Calculated properties

Q: What does PBE+D3(BJ) give for Bi2Sb2Se3STe2 in Pm?
A: The density is 6.907 g/cm³, the mean distance to the nearest neighbour is 2.849 Å, the lattice constant a is 7.180 Å, the lattice constant b is 4.144 Å, the lattice constant c is 9.869 Å and the β of the conventional cell is 103.9 °.

Q: What does PBEsol give for Co2Pt3CuAl6 in Pmm2?
A: The density is 9.794 g/cm³, the mean distance to the nearest neighbour is 2.522 Å, the lattice constant a is 3.182 Å, the lattice constant b is 4.062 Å, the lattice constant c is 12.18 Å and the mean distance from Pt to its 8 nearest neighbours is 2.611 Å.

Task: estimate the PBEsol result for SeS3 in Im-3m.
Answer: density 4.088 g/cm³, mean distance to the nearest neighbour 2.610 Å, lattice constant a 5.221 Å, mean distance from Se to its 6 nearest neighbours 2.610 Å and mean distance from S to its 6 nearest neighbours 2.610 Å
As measured, SeS3 (phase not stated) has a density of 2.44 g/cm³.

Q: What does PBEsol give for ordered Si1.5Ge0.5C in Cm?
A: The density is 3.768 g/cm³, the mean distance to the nearest neighbour is 1.994 Å, the mean distance from Ge to its 4 nearest neighbours is 2.225 Å and the mean distance from C to its 4 nearest neighbours is 1.941 Å.

Q: What does r2SCAN give for Y3InP4 in Pm-3m?
A: The density is 4.618 g/cm³, the mean distance to the nearest neighbour is 2.832 Å, the lattice constant a is 5.664 Å and the mean distance from P to its 6 nearest neighbours is 2.832 Å.

Task: estimate the PBEsol result for TlInHfZrO6 in Cm.
Answer: density 5.778 g/cm³, mean distance to the nearest neighbour 2.029 Å, lattice constant a 9.034 Å, lattice constant b 6.085 Å, lattice constant c 7.160 Å and β of the conventional cell 90.35 °

Task: estimate the LDA result for ZrHfTi2O8 in Pm.
Answer: density 3.728 g/cm³, mean distance to the nearest neighbour 1.872 Å, lattice constant a 6.194 Å, lattice constant b 3.857 Å, lattice constant c 9.203 Å and β of the conventional cell 90.03 °

Task: estimate the PBEsol result for SnSi5Ge3C3 in Cm.
Answer: density 4.418 g/cm³, mean distance to the nearest neighbour 2.045 Å, lattice constant a 11.91 Å, lattice constant b 3.516 Å, lattice constant c 10.28 Å and β of the conventional cell 116.4 °

Task: estimate the r2SCAN result for BaGa3Au2 in P-3m1.
Answer: density 9.143 g/cm³, mean distance to the nearest neighbour 2.781 Å, lattice constant a 4.450 Å, lattice constant c 7.839 Å, mean distance from Ga to its 7 nearest neighbours 2.859 Å and mean distance from Au to its 7 nearest neighbours 2.759 Å

Task: estimate the PBE result for Ga2Al2Sb3As in Cm.
Answer: density 4.639 g/cm³, mean distance to the nearest neighbour 2.598 Å, lattice constant a 14.30 Å, lattice constant b 4.311 Å, lattice constant c 7.473 Å and β of the conventional cell 100.1 °

Task: estimate the PBEsol result for Al2InB3N6 in P31m.
Answer: density 4.442 g/cm³, mean distance to the nearest neighbour 1.662 Å, lattice constant a 5.050 Å, lattice constant c 4.828 Å, mean distance from Al to its 4 nearest neighbours 1.831 Å and mean distance from In to its 4 nearest neighbours 2.050 Å

Q: What does PBEsol give for Mn2SO3 in Pmc2_1?
A: The density is 4.352 g/cm³, the mean distance to the nearest neighbour is 1.946 Å, the lattice constant a is 2.923 Å, the lattice constant b is 5.464 Å, the lattice constant c is 9.076 Å and the mean distance from O to its 3 nearest neighbours is 1.911 Å.